formula & symmetry & case & functional & result \\
\hline
NbTi$_5$C$_2$As$_2$ & Amm2, no. 38 & - & PET-MAD-S 1.6 (machine-learned potential) & Hill-averaged shear modulus G$_H$ 99.21 GPa; Young's modulus (Voigt–Reuss–Hill average) 244.8 GPa; maximum phonon frequency at Γ (simulation cell) 681.3 1/cm; mixing enthalpy with respect to Cmcm Nb$_3$CAs and Cmcm Ti$_3$CAs -2.041 meV/atom; isotropic Poisson ratio (VRH) 0.234; longitudinal sound speed in the polycrystalline material 6.857 km/s \\
TiInAg$_2$CuSe$_4$ & P-42m, no. 111 & - & WC & hole conductivity effective mass (directional harmonic mean) 1.280 m₀ \\
Fe$_2$CrCSn & P4/mmm, no. 123 & Mn$_{\mathrm{Cr}}$ defect, 25% Mn & DFT-HSE06 & DOS near E$_F$ (about ±0.4 eV) 0.261 states/eV per atom; spin polarization P close to the Fermi level -9.57 %; total spin magnetic moment of the cell 28.49 μB; largest local magnetic moment (spin contribution) 3.109 μB \\
Ga12Al6O2N13As3 & P31m & middle pair & r²SCAN+D4 & DOS near E$_F$ (about ±0.4 eV) 0.099 states/eV per atom \\